Simulation summary

Compound  Symmetry  Functional  Shear modulus (Hill average) [GPa]  Young's modulus (Hill average) [GPa]  Elastic constant C11 [GPa]  Elastic constant C12 [GPa]  Elastic constant C13 [GPa]  Elastic constant C33 [GPa]
CdZnSi2As4  I-4  DFT-r2SCAN  41.10  103.8  112.5  51.06  55.74  104.8